Relaxed structures from a DFT study of interstitial Mn in Ge4Se3S (P-1)

They can include metastable forms and reference structures, such as a clean host or a free molecule. Learned potentials proposed many of the starting structures, and made any amorphous part.

A periodic cell (Ge32MnS8Se24, charge +3, atomic moments summing to 3.8 μB), relaxed in r2SCAN+rVV10:
65
Lattice="-11.7588 0.0165 -0.0215 3.5389 -2.9523 -10.8487 -3.7098 -11.5476 0.0072" pbc="T T T"
Ge -4.794 -4.555 -10.41
Ge -11.8 -13.4 -9.57
Ge -1.046 -7.676 -9.562
Ge -5.909 -13.439 -9.545
Ge -3.467 -10.552 -9.518
Ge -6.881 -7.619 -9.515
Ge -9.282 -10.604 -9.393
Ge 1.429 -4.819 -9.414
Se -8.41 -13.836 -9.297
Se -2.517 -13.834 -9.286
Se -3.557 -8.019 -9.264
Se -1.107 -5.143 -9.268
Se -5.99 -10.891 -9.238
Se -0.057 -10.905 -9.242
Se -9.384 -8.046 -9.22
Se -6.972 -5.084 -9.243
Mn -5.685 -3.726 -7.391
S -3.009 -10.92 -7.134
S -3.925 -5.222 -7.094
Se -0.659 -8.028 -7.048
Se -6.485 -7.914 -7.019
S -10.086 -5.168 -6.986
Se -7.662 -2.178 -6.995
Se -1.777 -2.217 -7.049
S -8.812 -10.778 -6.938
Ge -2.964 -13.315 -6.81
Ge -0.638 -10.552 -6.771
Ge -3.979 -7.589 -6.766
Ge -1.612 -4.738 -6.767
Ge -6.391 -10.452 -6.732
Ge -9.918 -7.606 -6.724
Ge -8.846 -12.914 -5.954
Ge -8.003 -4.67 -5.997
Ge -8.976 -1.199 -4.4
Ge -10.243 -9.594 -4.168
Ge -2.009 -6.97 -4.164
Ge 0.335 -4.028 -4.175
Ge -4.358 -9.729 -4.15
Ge -7.833 -6.937 -4.115
Ge -5.316 -4.054 -4.134
Ge -3.033 -1.238 -4.1
Se -4.287 -12.305 -3.894
Se -10.195 -12.215 -3.889
Se -11.247 -6.521 -3.858
S -8.944 -3.617 -3.934
S -1.968 -9.394 -3.824
S -7.846 -9.315 -3.824
Se -5.323 -6.545 -3.832
S -2.97 -3.615 -3.805
Se -9.455 -0.671 -1.806
Se -10.76 -9.379 -1.666
Se -11.752 -3.615 -1.678
Se -5.878 -3.639 -1.688
Se -3.496 -0.695 -1.672
Se -4.859 -9.392 -1.641
Se -8.32 -6.492 -1.647
Se -2.417 -6.501 -1.645
Ge -13.29 -9.644 -1.478
Ge -8.373 -4.006 -1.464
Ge -7.377 -9.678 -1.426
Ge -2.508 -3.984 -1.377
Ge -0.195 -1.111 -1.366
Ge -4.908 -6.865 -1.285
Ge -10.857 -6.843 -1.341
Ge -5.931 -1.147 -1.338

A periodic cell (Ge32MnS8Se24, charge +1, atomic moments summing to 3.8 μB), relaxed in r2SCAN+rVV10 with forces of up to 0.16 eV/Å left:
65
Lattice="-11.7588 0.0165 -0.0215 3.5389 -2.9523 -10.8487 -3.7098 -11.5476 0.0072" pbc="T T T"
Ge -11.779 -13.366 -9.682
Ge -5.903 -13.405 -9.575
Ge 1.295 -4.778 -9.559
Ge -3.474 -10.577 -9.499
Ge -9.322 -10.549 -9.453
Ge -6.962 -7.601 -9.517
Ge -1.035 -7.65 -9.548
Ge -4.551 -4.759 -9.434
Se -2.52 -13.785 -9.344
Se -8.376 -13.779 -9.19
Se -5.982 -10.885 -9.227
Se -0.095 -10.872 -9.239
Se -9.444 -8.022 -9.209
Se -3.555 -8.031 -9.237
Se -7.052 -5.094 -9.235
Se -1.198 -5.127 -9.245
S -9.948 -5.194 -7.206
Se -7.55 -2.184 -7.159
S -8.85 -10.874 -7.058
S -3 -10.919 -7.098
Se -1.737 -2.211 -7.053
Se -0.686 -8.018 -7.022
Se -6.551 -7.943 -7.013
S -4.052 -5.098 -7.047
Ge -3.013 -13.269 -6.91
Ge -12.345 -10.543 -6.759
Ge -8.772 -13.265 -6.676
Ge -6.465 -10.495 -6.723
Ge -9.926 -7.585 -6.706
Ge -1.651 -4.773 -6.739
Ge -4.068 -7.474 -6.639
Ge -7.404 -4.746 -6.631
Mn -9.423 -3.339 -5.809
Ge -3.118 -1.16 -4.159
Ge -10.253 -9.732 -4.129
Ge -4.35 -9.74 -4.147
Ge -7.919 -6.914 -4.125
Ge -2.023 -6.94 -4.113
Ge -5.481 -3.968 -4.115
Ge 0.312 -3.946 -3.959
Ge -9.04 -1.092 -4.01
Se -4.305 -12.283 -3.856
Se -5.39 -6.507 -3.863
Se -10.216 -12.279 -3.826
S -1.974 -9.352 -3.772
S -7.869 -9.332 -3.811
Se -11.272 -6.47 -3.823
S -3.089 -3.571 -3.803
S -9.034 -3.492 -3.531
Se -4.891 -9.36 -1.661
Se -3.571 -0.68 -1.675
Se -10.772 -9.351 -1.636
Se -8.325 -6.544 -1.593
Se -2.479 -6.434 -1.626
Se -5.892 -3.609 -1.593
Se -11.903 -3.548 -1.559
Se -9.47 -0.627 -1.572
Ge -7.415 -9.69 -1.43
Ge -13.296 -9.644 -1.407
Ge -4.965 -6.834 -1.351
Ge -2.673 -3.902 -1.397
Ge -10.843 -6.833 -1.313
Ge -6.061 -1.077 -1.327
Ge -0.222 -1.021 -1.324
Ge -8.245 -4.146 -0.797

A periodic cell (Ge32MnS8Se24, charge -1, atomic moments summing to 2.5 μB), relaxed in r2SCAN+rVV10 with forces of up to 0.13 eV/Å left:
65
Lattice="-11.7588 0.0165 -0.0215 3.5389 -2.9523 -10.8487 -3.7098 -11.5476 0.0072" pbc="T T T"
Ge -4.643 -4.702 -10.114
Ge -5.903 -13.43 -9.586
Ge -6.947 -7.635 -9.577
Se -8.407 -13.736 -9.529
Ge -11.739 -13.464 -9.498
Ge -3.443 -10.517 -9.457
Ge -1.077 -7.618 -9.484
Se -7.124 -5.103 -9.531
Ge -9.269 -10.659 -9.422
Ge 1.407 -4.841 -9.377
Se -5.951 -10.879 -9.251
Se -2.466 -13.845 -9.185
Se -0.046 -10.956 -9.203
Se -9.426 -8.085 -9.235
Se -3.575 -7.986 -9.178
Se -1.166 -5.109 -9.159
Mn -5.568 -3.931 -7.869
S -8.79 -11.032 -7.058
S -2.977 -10.907 -7.073
Se -1.829 -2.196 -7.057
Se -0.63 -8.011 -6.997
Se -6.537 -7.915 -7.047
S -9.828 -5.18 -7.048
Se -7.578 -2.26 -6.952
S -3.985 -5.204 -6.785
Ge -2.99 -13.309 -6.698
Ge -12.347 -10.534 -6.738
Ge -6.466 -10.513 -6.749
Ge -9.841 -7.56 -6.743
Ge -4.025 -7.592 -6.655
Ge -1.648 -4.724 -6.661
Ge -7.453 -4.74 -6.273
Ge -5.065 -1.883 -6.34
Ge -12.764 -12.662 -4.223
Ge -10.22 -9.72 -4.186
Ge -7.907 -6.932 -4.171
Ge -2.031 -6.921 -4.151
Ge -4.36 -9.738 -4.15
Ge -5.47 -3.985 -4.095
Ge 0.377 -3.929 -4.143
Ge -3.181 -1.121 -4.128
Se -4.313 -12.277 -3.871
Se -11.273 -6.458 -3.857
Se -10.239 -12.249 -3.82
S -7.834 -9.404 -3.817
S -1.979 -9.335 -3.826
Se -5.401 -6.519 -3.786
S -9.025 -3.486 -3.764
S -3.102 -3.541 -3.761
Se -9.498 -0.624 -1.764
Se -10.758 -9.325 -1.704
Se -8.368 -6.439 -1.672
Se -11.89 -3.579 -1.676
Se -4.877 -9.394 -1.632
Se -2.49 -6.44 -1.644
Se -6.017 -3.569 -1.639
Se -3.581 -0.698 -1.604
Ge -13.286 -9.639 -1.455
Ge -7.406 -9.708 -1.436
Ge -10.856 -6.807 -1.351
Ge -8.538 -3.906 -1.395
Ge -2.643 -3.901 -1.386
Ge -4.968 -6.867 -1.283
Ge -0.221 -1.065 -1.332
Ge -6.091 -1.034 -1.314

A periodic cell (Ge32MnS8Se24, charge +2, atomic moments summing to 4.5 μB), relaxed in r2SCAN+rVV10 with forces of up to 0.15 eV/Å left:
65
Lattice="-11.7588 0.0165 -0.0215 3.5389 -2.9523 -10.8487 -3.7098 -11.5476 0.0072" pbc="T T T"
Ge -4.801 -4.536 -10.509
Ge -11.8 -13.401 -9.584
Ge -5.878 -13.434 -9.556
Ge -3.476 -10.505 -9.504
Ge -1.059 -7.671 -9.521
Ge -6.888 -7.639 -9.547
Se -8.383 -13.818 -9.37
Ge -9.283 -10.599 -9.407
Se -6.997 -5.098 -9.351
Ge 1.386 -4.821 -9.411
Se -2.516 -13.826 -9.235
Se -5.985 -10.893 -9.241
Se -0.068 -10.907 -9.214
Se -9.398 -8.041 -9.228
Se -3.567 -7.97 -9.247
Se -1.154 -5.146 -9.227
Mn -5.693 -3.756 -7.563
S -3.022 -10.911 -7.126
Se -1.789 -2.195 -7.051
S -8.816 -10.795 -6.971
Se -0.636 -8.017 -7.013
Se -6.489 -7.895 -7.041
S -10.057 -5.177 -6.997
Se -7.651 -2.182 -6.978
S -3.951 -5.208 -6.905
Ge -2.991 -13.301 -6.776
Ge -0.655 -10.539 -6.757
Ge -6.409 -10.431 -6.734
Ge -9.886 -7.608 -6.728
Ge -3.974 -7.595 -6.713
Ge -1.622 -4.722 -6.704
Ge -8.837 -12.966 -6.014
Ge -7.951 -4.68 -6.026
Ge -8.963 -1.21 -4.511
Ge -10.222 -9.642 -4.183
Ge -2.025 -6.965 -4.156
Ge -5.28 -4.068 -4.166
Ge 0.348 -4.04 -4.181
Ge -4.362 -9.734 -4.125
Ge -7.829 -6.959 -4.126
Ge -3.038 -1.226 -4.093
S -8.934 -3.611 -3.953
Se -10.188 -12.247 -3.912
Se -4.298 -12.302 -3.845
S -1.978 -9.374 -3.804
S -7.828 -9.341 -3.815
Se -5.33 -6.567 -3.801
Se -11.264 -6.532 -3.844
S -2.944 -3.606 -3.763
Se -9.466 -0.653 -1.85
Se -10.755 -9.37 -1.688
Se -8.314 -6.484 -1.655
Se -11.753 -3.621 -1.683
Se -5.877 -3.638 -1.702
Se -3.5 -0.694 -1.651
Se -4.866 -9.387 -1.614
Se -2.419 -6.501 -1.627
Ge -13.278 -9.656 -1.461
Ge -8.372 -3.99 -1.479
Ge -7.386 -9.681 -1.407
Ge -4.91 -6.856 -1.256
Ge -10.84 -6.842 -1.328
Ge -2.504 -3.989 -1.344
Ge -5.946 -1.151 -1.347
Ge -0.168 -1.129 -1.324

A periodic cell (Ge32MnS8Se24, charge +3, atomic moments summing to 3.7 μB), relaxed in r2SCAN+rVV10 with forces of up to 0.13 eV/Å left:
65
Lattice="-11.7588 0.0165 -0.0215 3.5389 -2.9523 -10.8487 -3.7098 -11.5476 0.0072" pbc="T T T"
Ge 1.007 -4.534 -10.22
Ge -11.79 -13.425 -9.641
Ge -1.091 -7.625 -9.584
Ge -5.879 -13.452 -9.549
Ge -9.293 -10.596 -9.488
Ge -3.386 -10.59 -9.454
Ge -6.927 -7.711 -9.519
Ge -4.513 -4.816 -9.475
Se -8.38 -13.829 -9.288
Se -2.547 -13.728 -9.303
Se -5.918 -10.925 -9.251
Se -9.431 -8.054 -9.285
Se -7.072 -5.176 -9.27
Se -1.313 -5.103 -9.319
Se -0.046 -10.931 -9.24
Se -3.556 -8.044 -9.225
S -10.031 -5.137 -7.266
S -8.84 -10.964 -7.127
S -2.971 -10.943 -7.075
S -4.104 -5.155 -7.106
Se -7.624 -2.228 -7.101
Se -6.508 -8.015 -7.038
Se -0.633 -7.999 -7.048
Se -1.762 -2.209 -7.029
Ge -9.922 -7.602 -6.883
Ge -7.615 -4.685 -6.939
Ge -8.784 -13.372 -6.807
Ge -2.937 -13.366 -6.757
Ge -6.458 -10.562 -6.777
Ge -12.354 -10.532 -6.766
Ge -4.009 -7.567 -6.751
Ge -1.694 -4.755 -6.78
Mn -9.281 -5.575 -5.14
Ge -2 -7.03 -4.302
Ge -3.075 -1.251 -4.324
Ge -12.698 -12.625 -4.235
Ge -4.33 -9.768 -4.204
Ge -10.234 -9.663 -4.152
Ge -5.476 -3.969 -4.192
Ge 0.219 -3.837 -4.02
Se -4.305 -12.333 -3.884
Se -10.195 -12.209 -3.879
S -1.936 -9.413 -3.851
S -3.084 -3.627 -3.857
S -7.814 -9.334 -3.762
Ge -7.734 -7.028 -3.822
Se -5.348 -6.526 -3.818
Se -11.248 -6.414 -3.762
S -9.077 -3.555 -3.782
Se -10.752 -9.356 -1.67
Se -4.823 -9.402 -1.676
Se -2.382 -6.509 -1.737
Se -6.003 -3.568 -1.704
Se -9.462 -0.691 -1.721
Se -3.616 -0.668 -1.697
Se -11.915 -3.563 -1.587
Ge -13.286 -9.694 -1.466
Se -8.27 -6.469 -1.483
Ge -2.66 -4.005 -1.471
Ge -8.472 -3.917 -1.353
Ge -6.142 -1.038 -1.363
Ge -0.198 -1.039 -1.387
Ge -7.336 -9.68 -1.341
Ge -4.838 -6.899 -1.28
Ge -10.784 -6.879 -1.185

A periodic cell (Ge32MnS8Se24, charge +3, atomic moments summing to 3.8 μB), relaxed in r2SCAN+rVV10 with forces of up to 0.13 eV/Å left:
65
Lattice="-11.7588 0.0165 -0.0215 3.5389 -2.9523 -10.8487 -3.7098 -11.5476 0.0072" pbc="T T T"
Ge -4.581 -4.76 -9.91
Ge -11.82 -13.393 -9.601
Ge -1.044 -7.691 -9.56
Ge -5.923 -13.441 -9.535
Ge -3.479 -10.596 -9.507
Ge -6.912 -7.629 -9.499
Ge -9.317 -10.587 -9.413
Ge 1.43 -4.803 -9.418
Se -8.408 -13.878 -9.252
Se -2.54 -13.824 -9.299
Se -0.087 -10.896 -9.261
Se -3.559 -8.062 -9.28
Se -1.095 -5.146 -9.28
Se -6.007 -10.899 -9.248
Se -9.411 -8.036 -9.226
Se -6.96 -5.101 -9.184
S -3.964 -5.212 -7.302
Mn -5.76 -3.681 -7.291
S -3.019 -10.92 -7.121
Se -1.779 -2.223 -7.052
S -8.826 -10.773 -6.95
Se -6.498 -7.95 -7.018
Se -0.678 -8.023 -7.046
S -10.11 -5.151 -6.989
Se -7.715 -2.15 -7.009
Ge -2.969 -13.319 -6.803
Ge -0.64 -10.552 -6.772
Ge -3.993 -7.606 -6.798
Ge -1.621 -4.742 -6.793
Ge -6.402 -10.483 -6.737
Ge -9.94 -7.59 -6.723
Ge -8.052 -4.629 -5.963
Ge -8.875 -12.887 -5.943
Ge -12.771 -12.669 -4.272
Ge -4.356 -9.735 -4.163
Ge -10.251 -9.586 -4.171
Ge -2.025 -6.974 -4.156
Ge 0.294 -4.016 -4.157
Ge -7.854 -6.93 -4.124
Ge -5.357 -4.041 -4.121
Ge -3.052 -1.235 -4.107
Se -4.303 -12.305 -3.894
Se -10.229 -12.195 -3.889
Se -11.266 -6.512 -3.862
Se -5.342 -6.532 -3.857
S -9.001 -3.579 -3.919
S -1.971 -9.399 -3.828
S -7.851 -9.311 -3.835
S -3.005 -3.616 -3.819
Se -9.417 -0.712 -1.752
Se -10.764 -9.377 -1.668
Se -4.872 -9.387 -1.661
Se -8.338 -6.474 -1.662
Se -11.78 -3.613 -1.664
Se -5.918 -3.614 -1.697
Se -3.519 -0.694 -1.689
Se -2.432 -6.5 -1.641
Ge -13.286 -9.702 -1.476
Ge -8.422 -3.981 -1.465
Ge -7.391 -9.68 -1.444
Ge -2.538 -3.978 -1.388
Ge -5.971 -1.11 -1.35
Ge -0.156 -1.1 -1.363
Ge -4.926 -6.863 -1.307
Ge -10.868 -6.843 -1.349

A periodic cell (Ge32MnS8Se24, charge +2, atomic moments summing to 4.5 μB), relaxed in r2SCAN+rVV10 with forces of up to 0.16 eV/Å left:
65
Lattice="-11.7588 0.0165 -0.0215 3.5389 -2.9523 -10.8487 -3.7098 -11.5476 0.0072" pbc="T T T"
Ge -4.748 -4.597 -9.946
Ge -5.876 -13.454 -9.553
Ge -6.96 -7.634 -9.563
Ge -11.749 -13.447 -9.534
Ge -3.399 -10.657 -9.457
Ge -9.289 -10.573 -9.451
Ge -0.999 -7.752 -9.487
Ge 1.425 -4.834 -9.46
Se -8.4 -13.733 -9.258
Se -3.52 -8.121 -9.308
Se -1.099 -5.204 -9.314
Se -7.127 -5.104 -9.266
Se -2.481 -13.853 -9.244
Se -5.922 -10.939 -9.232
Se -0.055 -10.93 -9.218
Se -9.445 -8.028 -9.226
S -3.994 -5.234 -7.316
S -2.965 -10.966 -7.078
S -8.853 -10.927 -7.068
Se -6.49 -8 -7.057
S -9.945 -5.147 -7.079
Se -1.706 -2.264 -7.051
Se -0.635 -8.018 -6.98
Se -7.624 -2.196 -7.019
Ge -3.976 -7.671 -6.89
Ge -1.566 -4.777 -6.913
Ge -12.344 -10.562 -6.751
Ge -2.897 -13.379 -6.749
Ge -8.811 -13.337 -6.726
Ge -6.468 -10.541 -6.748
Ge -9.874 -7.563 -6.732
Ge -7.555 -4.74 -6.743
Mn -3.499 -5.513 -5.053
Ge -6.81 -12.646 -4.183
Ge -10.218 -9.755 -4.152
Ge -7.943 -6.987 -4.2
Ge -11.314 -3.993 -4.182
Ge -8.97 -1.217 -4.201
Ge -4.341 -9.733 -4.129
Ge -5.681 -3.813 -3.958
Se -10.178 -12.317 -3.851
Ge -1.837 -7.089 -3.911
Se -4.299 -12.272 -3.828
S -7.834 -9.374 -3.816
Se -11.194 -6.547 -3.806
S -8.929 -3.616 -3.81
S -1.919 -9.412 -3.742
Se -5.448 -6.434 -3.708
S -3.188 -3.544 -3.698
Se -8.299 -6.489 -1.667
Se -11.842 -3.605 -1.684
Se -3.552 -0.688 -1.676
Se -10.712 -9.402 -1.639
Se -4.859 -9.39 -1.639
Se -9.438 -0.709 -1.63
Se -2.38 -6.526 -1.52
Se -6.025 -3.557 -1.515
Ge -7.387 -9.703 -1.416
Ge -8.541 -3.972 -1.409
Ge -13.224 -9.719 -1.346
Ge -10.762 -6.891 -1.255
Ge -2.549 -3.994 -1.29
Ge -0.203 -1.096 -1.311
Ge -6.049 -1.008 -1.342
Ge -4.885 -6.908 -1.171

A periodic cell (Ge32MnS8Se24, charge +2, atomic moments summing to 4.5 μB), relaxed in r2SCAN+rVV10 with forces of up to 0.17 eV/Å left:
65
Lattice="-11.7588 0.0165 -0.0215 3.5389 -2.9523 -10.8487 -3.7098 -11.5476 0.0072" pbc="T T T"
Ge -5.937 -13.353 -9.705
Ge -11.799 -13.393 -9.569
Ge -9.357 -10.618 -9.552
Ge -6.901 -7.611 -9.64
Ge -3.412 -10.596 -9.458
Ge -1.098 -7.595 -9.461
Ge -4.509 -4.814 -9.486
Ge 1.301 -4.734 -9.377
Se -8.388 -13.8 -9.305
Se -5.965 -10.86 -9.299
Se -3.551 -8.049 -9.267
Se -7.044 -5.1 -9.266
Se -0.107 -10.892 -9.215
Se -9.402 -8.058 -9.191
Se -1.203 -5.095 -9.183
Se -2.517 -13.771 -9.138
S -8.907 -10.868 -7.167
Se -6.568 -7.959 -7.108
S -4.12 -5.16 -7.107
Se -1.682 -2.264 -7.135
S -2.991 -10.885 -7.048
Se -0.691 -7.97 -6.99
S -9.976 -5.068 -7.02
Se -7.602 -2.195 -7.043
Ge -8.866 -13.239 -6.902
Ge -6.504 -10.48 -6.826
Ge -0.603 -10.517 -6.703
Ge -4.048 -7.559 -6.735
Ge -7.562 -4.754 -6.73
Ge -1.75 -4.826 -6.679
Ge -2.879 -13.253 -6.606
Ge -9.999 -7.415 -6.482
Ge -3.109 -1.428 -5.171
Ge -7.873 -6.998 -4.151
Ge -11.24 -3.958 -4.18
Ge -5.544 -3.99 -4.186
S -3.173 -3.632 -4.154
Ge -8.936 -1.164 -4.2
Ge -10.187 -9.775 -4.15
Ge -4.392 -9.814 -4.104
Ge -2.052 -6.909 -4.15
Se -10.104 -12.3 -3.879
Se -11.267 -6.505 -3.912
Se -5.379 -6.545 -3.873
S -8.879 -3.577 -3.85
Se -4.247 -12.347 -3.789
S -7.817 -9.393 -3.82
S -1.993 -9.314 -3.806
Mn -2.149 -2.342 -2.438
Se -10.741 -9.353 -1.669
Se -8.322 -6.466 -1.672
Se -5.887 -3.612 -1.674
Se -9.295 -0.647 -1.667
Se -4.889 -9.404 -1.617
Se -2.477 -6.557 -1.577
Se -11.787 -3.602 -1.624
Ge -13.262 -9.653 -1.466
Ge -8.418 -3.934 -1.462
Ge -7.389 -9.687 -1.43
Ge -10.804 -6.832 -1.396
Se -3.614 -0.65 -1.418
Ge -4.997 -6.872 -1.344
Ge -6.06 -1.101 -1.35
Ge 0.085 -1.056 -1.119
Ge -2.429 -4.336 -0.431

A periodic cell (Ge32MnS8Se24, charge +1, atomic moments summing to 3.8 μB), relaxed in r2SCAN+rVV10 with forces of up to 0.16 eV/Å left:
65
Lattice="-11.7588 0.0165 -0.0215 3.5389 -2.9523 -10.8487 -3.7098 -11.5476 0.0072" pbc="T T T"
Ge -11.759 -13.4 -9.575
Ge -5.878 -13.403 -9.513
Ge -6.974 -7.554 -9.473
Ge -1.006 -7.617 -9.544
Ge 1.324 -4.761 -9.489
Ge -9.299 -10.577 -9.431
Ge -3.442 -10.625 -9.399
Ge -4.544 -4.749 -9.372
Se -9.439 -8.022 -9.25
Se -8.374 -13.774 -9.205
Se -2.495 -13.788 -9.213
Se -0.069 -10.887 -9.221
Se -3.513 -8.044 -9.157
Se -7.062 -5.066 -9.169
Se -1.191 -5.109 -9.219
Se -5.965 -10.882 -9.117
S -10.009 -5.099 -7.115
Se -7.636 -2.159 -7.061
S -8.863 -10.878 -7.037
S -2.972 -10.904 -7.03
Se -6.476 -7.984 -6.977
Se -0.658 -7.978 -7.022
S -4.068 -5.114 -6.997
Se -1.739 -2.218 -7.016
Ge -9.918 -7.487 -6.773
Ge -8.827 -13.292 -6.703
Ge -2.929 -13.331 -6.705
Ge -12.344 -10.524 -6.738
Ge -7.662 -4.671 -6.685
Ge -1.654 -4.741 -6.7
Ge -6.477 -10.561 -6.636
Ge -3.962 -7.484 -6.617
Ge -7.877 -7.072 -4.69
Ge -12.691 -12.647 -4.179
Ge 0.372 -3.981 -4.168
Ge -5.31 -3.843 -4.166
Ge -10.267 -9.734 -4.143
Ge -4.337 -9.713 -4.115
Ge -1.989 -6.98 -4.11
S -9.046 -3.505 -4.084
Ge -3.068 -1.114 -4.128
Se -10.175 -12.277 -3.835
Se -4.274 -12.245 -3.825
S -1.963 -9.378 -3.759
S -7.883 -9.33 -3.848
Se -11.219 -6.505 -3.832
Se -5.449 -6.394 -3.797
S -2.965 -3.537 -3.794
Mn -7.743 -5.023 -2.91
Se -11.775 -3.587 -1.67
Se -9.406 -0.745 -1.666
Se -10.78 -9.378 -1.634
Se -4.888 -9.335 -1.633
Se -2.467 -6.442 -1.629
Se -5.857 -3.566 -1.572
Se -3.555 -0.634 -1.644
Ge -7.41 -9.628 -1.452
Ge -13.273 -9.765 -1.395
Ge -2.561 -3.902 -1.397
Ge -10.947 -6.862 -1.297
Ge -4.936 -6.838 -1.272
Se -8.431 -6.65 -1.285
Ge -0.138 -1.088 -1.324
Ge -6.049 -1.032 -1.325
Ge -8.356 -4.133 -0.484

A periodic cell (Ge32MnS8Se24, charge +1, atomic moments summing to 3.8 μB), relaxed in r2SCAN+rVV10 with forces of up to 0.12 eV/Å left:
65
Lattice="-11.7588 0.0165 -0.0215 3.5389 -2.9523 -10.8487 -3.7098 -11.5476 0.0072" pbc="T T T"
Ge -4.652 -4.611 -10.565
Se -8.309 -13.597 -9.559
Ge -11.777 -13.423 -9.551
Ge -5.789 -13.398 -9.568
Ge -3.445 -10.51 -9.473
Ge -6.954 -7.675 -9.515
Ge -1.095 -7.653 -9.518
Ge -9.316 -10.613 -9.426
Ge 1.309 -4.827 -9.447
Se -7.151 -5.14 -9.277
Se -2.499 -13.835 -9.214
Se -5.941 -10.884 -9.231
Se -0.08 -10.933 -9.202
Se -9.45 -8.066 -9.212
Se -3.593 -7.984 -9.21
Se -1.232 -5.136 -9.205
Mn -5.16 -3.856 -8.125
S -3 -10.908 -7.084
S -10.043 -5.162 -7.061
S -8.849 -10.967 -7.044
Se -6.528 -8.004 -7.011
Se -0.677 -8.027 -7.01
Se -7.623 -2.269 -7.022
Se -1.795 -2.231 -7.042
S -3.947 -5.255 -6.759
Ge -2.981 -13.311 -6.739
Ge -6.463 -10.555 -6.723
Ge -0.627 -10.56 -6.72
Ge -4.001 -7.659 -6.688
Ge -9.93 -7.588 -6.727
Ge -7.707 -4.824 -6.68
Ge -1.605 -4.774 -6.685
Ge -5.143 -1.741 -6.378
Ge -8.999 -1.254 -4.311
Ge -10.244 -9.721 -4.212
Ge -7.888 -6.984 -4.16
Ge -5.341 -4.067 -4.213
Ge 0.405 -4.005 -4.153
Ge -4.392 -9.749 -4.116
Ge -2.038 -6.959 -4.13
Ge -3.106 -1.238 -4.129
Se -10.223 -12.299 -3.886
Se -11.274 -6.513 -3.851
S -8.931 -3.62 -3.881
Se -4.314 -12.307 -3.815
S -7.861 -9.394 -3.821
S -2.002 -9.379 -3.802
Se -5.371 -6.578 -3.805
S -3.001 -3.627 -3.761
Se -10.763 -9.377 -1.733
Se -8.346 -6.513 -1.652
Se -5.934 -3.661 -1.722
Se -11.81 -3.623 -1.654
Se -9.521 -0.664 -1.74
Se -4.902 -9.402 -1.612
Se -2.465 -6.496 -1.623
Se -3.587 -0.704 -1.625
Ge -13.289 -9.636 -1.457
Ge -8.443 -3.988 -1.514
Ge -7.432 -9.699 -1.426
Ge -2.569 -3.977 -1.368
Ge -6.04 -1.176 -1.43
Ge -10.849 -6.857 -1.346
Ge -4.964 -6.868 -1.284
Ge -0.263 -1.136 -1.31

A periodic cell (Ge32MnS8Se24, atomic moments summing to 3.2 μB), relaxed in r2SCAN+rVV10 with forces of up to 0.18 eV/Å left:
65
Lattice="-11.7588 0.0165 -0.0215 3.5389 -2.9523 -10.8487 -3.7098 -11.5476 0.0072" pbc="T T T"
Ge -6.977 -7.632 -9.604
Ge -5.867 -13.472 -9.522
Ge -11.705 -13.436 -9.46
Ge -1.136 -7.631 -9.511
Ge -9.31 -10.573 -9.396
Ge -3.373 -10.524 -9.404
Ge -4.521 -4.759 -9.396
Ge 1.345 -4.768 -9.414
Se -5.907 -10.917 -9.316
Se -9.486 -8.01 -9.278
Se -7.036 -5.135 -9.224
Se -8.365 -13.767 -9.148
Se -2.462 -13.799 -9.133
Se -0.028 -10.932 -9.107
Se -3.6 -8.007 -9.11
Se -1.171 -5.119 -9.147
Se -6.533 -8.043 -7.055
S -8.74 -10.855 -6.991
S -2.995 -10.898 -7.022
Se -0.671 -7.982 -6.971
S -9.933 -5.157 -7.035
S -4.093 -5.085 -6.996
Se -7.62 -2.229 -6.951
Se -1.752 -2.197 -7.005
Ge -9.999 -7.497 -6.876
Ge -6.266 -10.62 -6.833
Ge -7.53 -4.782 -6.676
Ge -2.954 -13.295 -6.636
Ge -12.362 -10.501 -6.586
Ge -1.706 -4.722 -6.64
Ge -5.11 -1.794 -6.583
Ge -4.04 -7.469 -6.522
Mn -8.454 -8.874 -5.36
Ge -7.983 -6.534 -4.268
Ge -10.631 -9.748 -4.233
Ge -2.062 -6.941 -4.071
Ge -5.392 -3.953 -4.116
Ge 0.379 -3.903 -4.098
Ge -9.015 -1.096 -4.081
Ge -6.884 -12.591 -4.015
Ge -4.502 -9.657 -4.023
Se -5.439 -6.481 -3.857
Se -11.299 -6.436 -3.859
Se -10.214 -12.228 -3.839
Se -4.352 -12.204 -3.803
S -3.047 -3.595 -3.761
S -9.008 -3.495 -3.763
S -7.247 -9.834 -3.747
S -1.984 -9.319 -3.735
Se -10.696 -9.338 -1.733
Se -8.356 -6.441 -1.746
Se -2.485 -6.451 -1.593
Se -5.995 -3.573 -1.628
Se -11.871 -3.535 -1.633
Se -9.455 -0.612 -1.601
Se -4.785 -9.363 -1.489
Se -3.547 -0.782 -1.49
Ge -7.334 -9.751 -1.4
Ge -13.25 -9.61 -1.415
Ge -10.831 -6.829 -1.382
Ge -8.507 -3.904 -1.415
Ge -2.647 -3.906 -1.427
Ge -4.974 -6.838 -1.319
Ge -6.074 -1.042 -1.324
Ge -0.199 -1.014 -1.313
